| Crystal | Space group | Method | Span between the two doping limits [eV] |
|---|---|---|---|
| SnLi2S3 | Imm2, orthorhombic | derived from HSE06, and from the study of doping limits (r2SCAN+rVV10, against HSE06's band edges) | 2.23 |
| AuCs | Fm-3m, cubic | derived from HSE06, and from the study of doping limits (r2SCAN, against HSE06's band edges) | 0.93 |
| NbLi3Se4 | P-43m, cubic | derived from HSE06, and from the study of doping limits (r2SCAN+rVV10, against HSE06's band edges) | 1.52 |
| TaAg3Se4 | P-43m, cubic | derived from HSE06, and from the study of doping limits (r2SCAN+rVV10, against HSE06's band edges) | 1.24 |
| Ca2H3Br | P-3m1, trigonal | derived from HSE06, and from the study of doping limits (r2SCAN, against HSE06's band edges) | 0.96 |